Calculated properties

C$_{2}$NbTa in P$\bar{6}$m2 by PW91 (remark: doubtful: it includes the strain energy of another functional's geometry) -> formation energy from the elements -0.54 eV per atom
Hf3Si3N8 in C2 by PET-MAD-S 1.6 (machine-learned potential) -> formation energy from the elements -1.41 eV per atom
Co3Al4 in C2/m by PW91 (remark: doubtful: it includes the strain energy of another functional's geometry) -> formation energy from the elements -0.21 eV per atom
Ga$_{4}$Se$_{3}$Te, freestanding sheet by SevenNet-0 (machine-learned potential) -> formation energy from the elements -0.54 eV per atom
H$_{2}$LiO$_{2}$P in C2/m by SevenNet-l3i5 (machine-learned potential) (remark: doubtful: it includes the strain energy of another functional's geometry) -> formation energy from the elements -1.37 eV per atom
GaInLu$_{2}$O$_{6}$ in R3 by MACE-MPA-0+D3(BJ) (machine-learned potential) -> formation energy from the elements -2.89 eV per atom
HgPSe$_{3}$ in C2/c, freestanding sheet, thickness 1 layer by r2SCAN+D3(BJ) -> formation energy from the elements -0.12 eV per atom
Pb$_{8}$SSe$_{3}$Te$_{4}$ in I4/mmm by DFT-PBEsol -> formation energy from the elements -0.41 eV per atom
TlGa3Ge4Te4 in Cm, sheet, 1 layer by PBE+D3(BJ) -> formation energy from the elements -0.08 eV per atom
GeMgO$_{3}$ ilmenite by DFT (LDA) -> formation energy from the elements -2.40 eV per atom; vs experimental value: GeMgO3 (phase not stated): formation enthalpy -1208.3 kJ/mol (298 K)
Al$_{5}$As$_{3}$PSb in Imm2 by DFT (r2SCAN) (remark: doubtful: it includes the strain energy of another functional's geometry) -> formation energy from the elements -0.54 eV per atom
Nb$_{2}$S$_{6}$Sn in C2/m by PBE+D3(BJ) -> formation energy from the elements -0.86 eV per atom